the gas-phase dissociative ionization e⁻ + RuClBr2 → RuClBr⁺ + Br + 2 e⁻ by ωB97M-V//ωB97X-D3(BJ) (remark: not checked against measurements) => thermochemical threshold energy at 0 K 11.34 eV
clean Ru(0001) surface, reaction SiMe3(NEt2) → C7H18NSi* + H* (by C-H scission; SiMe3(NEt2) = (diethylamino)trimethylsilane), 1.01 nm² slab cell, gas phase at 10 Pa by transition-state theory on rev-vdW-DF2//r²SCAN+rVV10 (remark: this method missed its lab check on sticking probabilities; assumes that the H is carried off) => log10 of the net rate per site in s⁻¹, ignoring competing reactions (150 °C) 4.3, log10 of the net rate per site in s⁻¹, ignoring competing reactions (250 °C) 3.6, log10 of the net rate per site in s⁻¹, ignoring competing reactions (350 °C) 2.6, log10 of the net rate per site in s⁻¹, ignoring competing reactions (450 °C) 1.9
Cl substituting for Al at the Σ5 (210)[001] symmetric tilt grain boundary in CsCl-type RuAl, one solute atom per 1.19 nm² by RPBE (remark: not checked against measurements) => segregation energy from a substitutional site in bulk RuAl (negative if bound) (most stable site) -1.20 eV
Ge(100)-(2×1), with one Cl on each dimer atom, etch step (*Ge)2(*GeCl)GeCl + H2O(g) → (*Ge)2GeCl(OH) + *GeHCl (H2O breaking the Ge-Ge dimer bond), 1.28 nm² cell by rev-vdW-DF2//r²SCAN+rVV10 (remark: r2SCAN+rVV10 missed its lab check on barriers) => activation barrier (from the adsorbed state) 1.21 eV, transition-state energy (relative to the separated reactants) 0.85 eV, reverse barrier 0.24 eV, overall barrier (largest rise from any state to a later one) 1.21 eV
clean Ir(111) surface, surface Ir atom (bonded to H and 9 Ir, and to C of the adsorbate; 0.2 Å above the adsorbate-free surface's top heavy atom) beside reacted CH2 (split into CH (on Ir) and H (on Ir)), adsorbate coverage of 0.98 per nm² by PBEsol ΔSCF on r²SCAN+rVV10 geometries (remark: other products may be lower) => core-level Ir 4f7/2 binding energy (from the Fermi level, calibrated to one measured line) 60.81 eV, core-level Ir 4f7/2 binding-energy shift (relative to the substrate's own line) 0.00 eV
Ag (fcc) Σ=3 asymmetric tilt boundary, GB planes (77-5)/(-1 -1 11), rotation axis [1-10] by r2SCAN meta-GGA (remark: may depend on the cell's size) => shortest Ag-Ag distance 2.75 Å
hydroxylated m-HfO2(-111) (2.3 terminal OH and 2.3 μ-OH per nm²), band of the symmetric Si-C stretch of CH3 bonded to Si (one mode per cell) at the reacting site after the step O-H* + SiMe3(NMe2) → O-SiMe3* + HNMe2, 1.3 nm² surface cell by r²SCAN+rVV10 (remark: the product may have lower forms) => mean length of the stretching bonds 1.866 Å, Cartesian force constant between the bond's two atoms (along the bond) 14.9 eV/Å²
isolated neutral Cl–La atom pair, different orbitals for different spins, lowest state found by scalar-relativistic r²SCAN => net number of unpaired spins (0.7 Å apart) 0.00, net number of unpaired spins (0.9 Å apart) 0.00, net number of unpaired spins (1 Å apart) 4, net number of unpaired spins (1.1 Å apart) 4, net number of unpaired spins (1.2 Å apart) 4, net number of unpaired spins (1.4 Å apart) 2
sinoite (Si2N2O), (V_O + V_O) complex, charge +1, spin 1/2, about Cs symmetry, nucleus: O with 2 Si at 1.63 to 1.64 Å, 3.61 Å from the atom with the most spin, mean of 2 alike by HSE06 hybrid DFT (remark: this charge is never the stable one) => principal ¹⁷O hyperfine value (smallest in size) -2.95 MHz, principal ¹⁷O hyperfine value (middle in size) -3.04 MHz, principal ¹⁷O hyperfine value (largest in size) -4.08 MHz, core-polarization part of the isotropic ¹⁷O hyperfine coupling 0.19 MHz
P substituting for Co at the coincidence interface of Si-terminated CoSi2(111) with N-terminated WC-type TaN(0001), one solute atom per 0.86 nm², matched at 7:12 surface cells, rotated by 10.9°, TaN strained by -2.2% and -2.2% by r2SCAN meta-GGA (remark: this method missed its lab check; an idealized interface, with no sites tried inside the TaN; a lower structure may exist; the clean interface may be only metastable; the conductor would break within itself first; the fracture surfaces are metastable) => Rice-Wang change in the work of separation per solute atom (negative if embrittling) (solute on the CoSi2 fracture surface) -1.01 eV, change in the work of separation per area (solute on the CoSi2 fracture surface) -0.19 J/m²
otherwise hydrogen-covered silicon (001)-(2×1) surface, reaction B2H6(g) → BH3* + BH3(g) (dissociative adsorption; one BH3 stays on the Si atom) at the two atoms of one dimer (bare Si and bare Ge), 2.36 nm² supercell by HSE06-D3(BJ)//r²SCAN+rVV10 (remark: r2SCAN+rVV10 missed its lab check on barriers; a lower path may exist; no saddle was found) => activation barrier (from the adsorbed state) 1.15 eV, overall barrier (largest rise from any state to a later one, desorption included) 1.15 eV
the reaction CH3N* → CH3* + N* on Al-terminated γ-TiAl(110) by r²SCAN+rVV10//rev-vdW-DF2 (remark: the same calculation in rev-vdW-DF2 missed its lab check; the slab's lower magnetic state isn't used) => activation barrier from the adsorbed reactant 1.17 eV
threefold-coordinated Si atom with one dangling bond and three Si neighbours, near the interface between Al2O3 and Si(001), in the silicon layer, 0.6 Å away from interface 2 with Al2O3, bottom (001) face by HSE06 hybrid DFT (remark: one site in one model; this method failed its lab check) => effective correlation energy U (charge 0) 0.74 eV
gaseous Ru(OH)3, name: trihydroxoruthenium by B2GP-PLYP-D3(BJ)//ωB97X-D3(BJ) (remark: not checked against measurements) => vertical ionization energy 8.62 eV, adiabatic ionization energy 8.39 eV, vertical electron affinity 1.27 eV
the aqueous cleavage of the Ge-O bond of GeCl3-OGeH3 (a cluster model of GeO2) by F⁻, 3 further explicit waters, etchant at 1 mol/L, associative path by ωB97M-V/C-PCM//B3LYP-D4 (remark: this method missed its lab check) => Gibbs energy of the fourth transition state relative to the separated reactants (Ge-O breaks, 25 °C) 0.9 kJ/mol, Gibbs energy of the product complex relative to the separated reactants (25 °C) -20.2 kJ/mol
reaction in which Br2 in water oxidizes the germanium–silicon bond of the SiGe model cluster Ge(SiH3)(OH)2-SiH3, microsolvated by 3 additional waters, 1 mol/L etchant, concerted oxidation by LC-ωPBE-D3(BJ)/SMD//B3LYP-D4 (remark: this method missed its lab check) => Gibbs energy of the reactant complex relative to the separated reactants (25 °C) 24.5 kJ/mol, Gibbs energy of the transition state relative to the separated reactants (Ge-Br forms, Si-Br forms, Ge-Si breaks and Br-Br breaks, 25 °C) 100.0 kJ/mol, Gibbs energy of the product complex relative to the separated reactants (25 °C) -285.1 kJ/mol